DFT results

We ran DD-r2SCANH with spin-orbit coupling on orthorhombic Sc<sub>2</sub>WO<sub>6</sub> (space group #18) and found that its offset of the lowest direct gap above the band gap computed with DD-r²SCANH is 0.04 eV.

When tetragonal Hf<sub>3</sub>GeO<sub>8</sub> (space group #121) is calculated with DD-r2SCANH with spin-orbit coupling, the offset of the lowest direct gap above the band gap computed with DD-r²SCANH is 0.14 eV.

When tetragonal GaVO<sub>4</sub> (space group #109) is calculated with DD-r2SCANH with spin-orbit coupling, the offset of the lowest direct gap above the band gap computed with DD-r²SCANH is 0.00 eV.

We ran DD-r2SCANH with spin-orbit coupling on cubic Cs<sub>2</sub>RbCoCl<sub>6</sub> (space group #225) and found that its offset of the lowest direct gap above the band gap computed with DD-r²SCANH is 0.04 eV.

When monoclinic AlNbO4 (space group C2/m) is calculated with DD-r2SCANH with spin-orbit coupling, the offset of the lowest direct gap above the band gap computed with DD-r²SCANH is 0.24 eV.

When monoclinic Na<sub>2</sub>Tl<sub>2</sub>SiSe<sub>4</sub> (space group #15) is calculated with DD-r2SCANH with spin-orbit coupling, the offset of the lowest direct gap above the band gap computed with DD-r²SCANH is 0.27 eV.

We ran DD-r2SCANH with spin-orbit coupling on CsSnCl3 (space group R3m) and found that its offset of the lowest direct gap above the band gap computed with DD-r²SCANH is 0.03 eV.

We ran DD-r2SCANH with spin-orbit coupling on Cs3LaI4Br2 (space group P-4) and found that its offset of the lowest direct gap above the band gap computed with DD-r²SCANH is 0.00 eV.

We ran DD-r2SCANH with spin-orbit coupling on triclinic Cu<sub>2</sub>As<sub>3</sub>P (space group #2) and found that its offset of the lowest direct gap above the band gap computed with DD-r²SCANH is 0.13 eV.

When InSnSbO6 (space group P312) is calculated with DD-r2SCANH with spin-orbit coupling, the offset of the lowest direct gap above the band gap computed with DD-r²SCANH is 0.09 eV.

When cubic Sr<sub>3</sub>Sc<sub>2</sub>O<sub>5</sub>I<sub>2</sub> (space group #199) is calculated with DD-r2SCANH with spin-orbit coupling, the offset of the lowest direct gap above the band gap computed with DD-r²SCANH is 0.21 eV.

We ran DD-r2SCANH on tetragonal MgF<sub>6</sub> (space group #139) and found that its offset of the lowest direct gap above the band gap computed with DD-r²SCANH is 0.59 eV.